First-principles data

r2SCAN+rVV10 run on substrate-free HfO2 film 5 cation layers thick, cut parallel to the (111) plane of the monoclinic P21/c crystal, after adsorption of 4 HF per 49 Å² on each of the two surfaces (remark: not checked against measurements) finished: percent change in the distance between cation planes 1 and 2 with respect to the bulk (counting inward from each surface and averaging the two) = 0.0 %, percent change in the distance between cation planes 2 and 3 with respect to the bulk (counting inward from each surface and averaging the two) = 0.2 %